O vacancy with added S near the amorphous HfO2/amorphous In2O3 interface, 2.0 Å from interface 1 on the amorphous HfO2 side; HSE06 (remark: one site in one model; one charge is only metastable; includes a wider rearrangement of the stack; this method missed its lab check); transition level above valence band of amorphous In2O3 (+2/+1): 3.35 eV; transition level above valence band of amorphous In2O3 (+2/0): 2.55 eV